Calculated properties

DFT (PBE) predicts that LuNbO2Se2 (space group No. 115) (at a pressure of 2 GPa) (remark: doubtful) has a D(E) averaged from about 0.2 eV below to about 0.2 eV above EF of 0.270 states/eV per atom.
vdW-DF2 predicts that NbPtTe4 (space group No. 12) (remark: doubtful: it relaxed to a cell whose proportions differ from the given one's by over 8%) has a D(E) averaged from about 0.2 eV below to about 0.2 eV above EF of 0.737 states/eV per atom.
DFT (PBEsol) predicts that TaWCN (space group R3m) (on the lattice of TaNbCN) has a D(E) averaged from about 0.2 eV below to about 0.2 eV above EF of 0.321 states/eV per atom and a ⟨vF⟩ of 6.605 10⁵ m/s.
optB86b-vdW gives AsMnPV (space group No. 156) a D(E) averaged from about 0.2 eV below to about 0.2 eV above EF of 0.730 states/eV per atom, a ⟨vF⟩ of 2.239 10⁵ m/s, a spin polarization near the Fermi level of -2.39 % and a max. atomic spin moment ms of 1.823 μ_B.
DFT-LDA predicts that MoSnTe4 (space group No. 156) has a D(E) averaged from about 0.2 eV below to about 0.2 eV above EF of 0.632 states/eV per atom.
SCAN gives AuGeLu (space group No. 186) (remark: doubtful) a D(E) averaged from about 0.2 eV below to about 0.2 eV above EF of 0.114 states/eV per atom.
BLYP gives HfN2Zr (space group No. 123) a D(E) averaged from about 0.2 eV below to about 0.2 eV above EF of 0.335 states/eV per atom and a ⟨vF⟩ of 9.543 10⁵ m/s.
DFT (PBEsol) predicts that TaTiIr4 (space group F-43m) has a D(E) averaged from about 0.2 eV below to about 0.2 eV above EF of 1.296 states/eV per atom.
DFT (PBEsol) gives AlP (space group No. 187) a D(E) averaged from about 0.2 eV below to about 0.2 eV above EF of 0.312 states/eV per atom, a ⟨vF⟩ of 11.46 10⁵ m/s and an E − EWZ of 405.2 meV/atom.
r2SCAN meta-GGA gives AgCuNi2 (space group No. 216) (lattice parameters set to Ni2CuSn values) a D(E) averaged from about 0.2 eV below to about 0.2 eV above EF of 1.065 states/eV per atom, a ⟨vF⟩ of 2.231 10⁵ m/s, a spin polarization near the Fermi level of -68.37 % and a max. atomic spin moment ms of 0.552 μ_B.
MS2 gives CuBiOTe (space group P4/nmm) (+1% biaxial strain in the (001) plane, other dimensions held) (remark: doubtful) a D(E) averaged from about 0.2 eV below to about 0.2 eV above EF of 0.084 states/eV per atom.
DFT (PBEsol) gives Ba2O6PbSn (space group No. 123) (-2.25% biaxial strain parallel to (001)) a D(E) averaged from about 0.2 eV below to about 0.2 eV above EF of 0.024 states/eV per atom and an average of the two in-plane principal stresses (tension taken as positive) of -7.217 GPa.
r2SCAN meta-GGA predicts that BaAu5 (space group P6/mmm) (+4.5% uniaxial strain along [1-100]) (remark: doubtful: the k-mesh, or the interpolation on it, may be too coarse) has a D(E) averaged from about 0.2 eV below to about 0.2 eV above EF of 0.413 states/eV per atom.
DFT (PBEsol) predicts that MnNi6Pt (space group No. 123) (remark: doubtful) has a D(E) averaged from about 0.2 eV below to about 0.2 eV above EF of 1.564 states/eV per atom, a spin polarization near the Fermi level of -32.06 % and a max. atomic spin moment ms of 3.097 μ_B.
r2SCAN meta-GGA gives Si3V (space group No. 223) (lattice parameters set to VGe3 values) a D(E) averaged from about 0.2 eV below to about 0.2 eV above EF of 0.441 states/eV per atom, a spin polarization near the Fermi level of -47.08 % and a max. atomic spin moment ms of 1.590 μ_B.
rSCAN predicts that ScY (space group No. 187) has a D(E) averaged from about 0.2 eV below to about 0.2 eV above EF of 1.787 states/eV per atom and a ⟨vF⟩ of 2.727 10⁵ m/s.